Calculated properties

r²SCAN+U predicts that lutetium nickel oxide (LuNiO3) (#14) (at 300 K) has a cubic forces at classical thermal displacements percent of harmonic of 16, a four phonon percent of heat carrying phonons scattering of 8 and a tunnelling percent of conductivity of 7.

r²SCAN predicts that Gd2OSeF2 (P63/m) (at 300 K) has a cubic forces at classical thermal displacements percent of harmonic of 15, a four phonon percent of heat carrying phonons scattering of 5 and a tunnelling percent of conductivity of 11.

r²SCAN predicts that B6P (R-3m) (at 600 K) has a cubic forces at classical thermal displacements percent of harmonic of 16, a four phonon percent of heat carrying phonons scattering of 3 and a tunnelling percent of conductivity of 1.

r²SCAN+rVV10 gives barium magnesium selenide (BaMgSe2) (#62) (at 300 K) a cubic forces at classical thermal displacements percent of harmonic of 20, a four phonon percent of heat carrying phonons scattering of 11 and a tunnelling percent of conductivity of 15.

r²SCAN gives lithium magnesium aluminum fluoride (LiMgAlF6) (#150) (at 300 K) a cubic forces at classical thermal displacements percent of harmonic of 16, a four phonon percent of heat carrying phonons scattering of 6 and a tunnelling percent of conductivity of 15.

r²SCAN predicts that Ba2WO3F4 (Cc) (at 300 K) has a cubic forces at classical thermal displacements percent of harmonic of 17, a four phonon percent of heat carrying phonons scattering of 12 and a tunnelling percent of conductivity of 26.

r²SCAN gives ErAl3(BO3)4 (R32) (at 600 K) a cubic forces at classical thermal displacements percent of harmonic of 16, a four phonon percent of heat carrying phonons scattering of 10 and a tunnelling percent of conductivity of 21.

r²SCAN gives C38-type MnAlGe (at 300 K) a cubic forces at classical thermal displacements percent of harmonic of 16, a four phonon percent of heat carrying phonons scattering of 5 and a tunnelling percent of conductivity of 1.